Calculated properties

formula & space group & case & functional & remark & result & expt. \\
\hline
cubic NiSi2 (nickel silicide) & Fm-3m & - & PBEsol & - & crystallographic density Dx 4.88 g/cm^3; energy above the lowest-energy combination of other phases -44 meV per atom; total DOS at the Fermi energy 0.29 per eV per atom & density 4.83 g/cm³ (cubic, 298 K) \\
monoclinic Dy4MgS7 (dysprosium magnesium sulfide) & Cm & - & HSE06 & 4f levels left out & theoretical band gap 1.76 eV & - \\
monoclinic Zr2NiGe2 (zirconium nickel germanide) & C2/m & (20-1) surface, no spin & r²SCAN & - & surface energy γ 1.61 J m-2 & - \\
zircon-type ScPO4 & I41/amd & - & r²SCAN & - & crystallographic density Dx 3.70 g/cm^3; energy above the lowest-energy combination of other phases -151 meV per atom; cohesion energy 6.28 eV per atom & density 3.7 g/cm³ (tetragonal) \\
hexagonal intermetallic CoRu3 & P-6m2 & - & PBEsol & - & mean spin polarisation of the phonon-limited current -2 %; maximum spin polarization of the phonon-limited current over all directions 16 %; magnitude of the mean phonon-limited current spin polarization 2 %; ρel-ph (T = 300 K, lowest-resistivity direction) 9.41 μΩ·cm & - \\
rhombohedral intermetallic Li5CuAl2 & R3m & - & r²SCAN & - & E_form -0.11 eV per atom & - \\
trigonal ordered Ge0.75Si0.25O2 & P3221 & - & r²SCAN & - & magnetic moment 0.00 Bohr magnetons per atom & - \\
hexagonal ordered GaSe0.75S0.25 & P63mc & - & HSE06 & - & theoretical band gap 1.98 eV & - \\